First-principles data

SnGe2C2Si7 (Cm) by WC (remark: doubtful: it includes the strain energy of another functional's geometry) -> E_mix (ref. SnGe4Si7 and SnC4Si7, both Cm) 42.64 meV per atom
CGe3Si7Sn (Cm) by DFT (r2SCAN) (remark: doubtful: it includes the strain energy of another functional's geometry) -> E_mix (ref. SnGe4Si7 and SnC4Si7, both Cm) 86.33 meV per atom